Simulation summary

ordered Sc2Se0.5S2.5, freestanding sheet by DFT (r2SCAN) (remark: doubtful) -> electron affinity χ 5.2 eV
orthorhombic RuGeS (Pmn2_1), (100)-oriented surface, 7.4 Å film by PBE0@PBE -> valence band maximum below the vacuum level 4.9 eV
orthorhombic ScZnAlO4 (Imma), neutral Zn_Sc, 28-atom cell by PBE0 -> theoretical max. energy gap near E_F 4.133 eV, theoretical gap between the highest occupied and lowest unoccupied levels 0.000 eV, cell spin magnetic moment 1 Bohr magnetons, maximum local spin moment 0.132 Bohr magnetons
rhombohedral ordered Mg0.5Cd0.5S (R3m), (11-20)-oriented surface, 8.1 Å film by HSEsol -> electron affinity χ 3.6 eV
orthorhombic ordered Mg0.8Cd0.2O (Immm) by hybrid DFT (HSE06) -> theoretical direct gap E_g,dir 4.263 eV
Cs2Na2PBr (P4mm), Pb substituting for Na, 25% Pb by revPBE+D3(BJ) -> cell spin magnetic moment 1 Bohr magnetons, maximum local spin moment 0.084 Bohr magnetons
rhombohedral MgPbSeTe (R3m), neutral V_Se, 28-atom cell by DFT-LDA -> theoretical max. energy gap near E_F 0.346 eV, theoretical gap between the highest occupied and lowest unoccupied levels 0.346 eV
rhombohedral ScZnInO4 (R3m), neutral V_Sc, 28-atom cell by DFT (PBEsol) -> cell spin magnetic moment 3.001 Bohr magnetons, maximum local spin moment 0.431 Bohr magnetons
hexagonal Li3As (P6/mmm), (11-20)-oriented surface, 6.8 Å film by HSE06@PBE -> valence band maximum below the vacuum level 4.4 eV
α-NaAlO2 (R-3m), (11-20) surface, 8.6 Å film by PBEsol+D3(BJ) -> theoretical E_g 3.2 eV
Si4GeC3 (P-43m) by SCAN -> theoretical E_g 0.0 eV
tetragonal ordered Hf0.75Zr0.25O2 (P-4m2), neutral Zr_Hf (site 1 of 2), 48-atom cell by DFT (PBEsol) -> mean outward relaxation of the nearest neighbours around the defect 0.006 Å, maximum atomic displacement in the host lattice 0.013 Å
rhombohedral ordered Ga0.6Al0.4As (R3m), (11-20)-oriented surface, 4.1 Å film by DFT (PBE) -> valence band maximum below the vacuum level 5.4 eV
Ga2AlP3 (Imm2), (010) surface, 11.7 Å film by DFT (PBE) -> surface energy per unit area 0.7 J m-2
zinc-blende BP, (110)-oriented surface, 9.6 Å film by revPBE -> surface energy per unit area 1.9 J m-2
CaHF (F-43m), (110) surface, 9.7 Å film by DFT (PBEsol) -> electron affinity χ 0.9 eV